Computed values

non-plasma ALD of iridium on (100)-oriented iridium with H2O dosed after each (MeCp)Ir(CHD) pulse, doses: 10 Pa for 2 s then 100 Pa for 10 s, with 5 s purges, chd: 1,3-cyclohexadiene
functional: a mean-field microkinetic model on optB88-vdW//rev-vdW-DF2 (worse than guessing on published processes)
remark: this model missed its lab check; the precursor already loosens a ligand as it lands; the model has no sink for the precursor's carbon, so any that stays limits growth; self-limited growth
net Ir growth per cycle (300 °C): 4.0 atoms/nm²
net Ir growth per cycle (400 °C): 4.0 atoms/nm²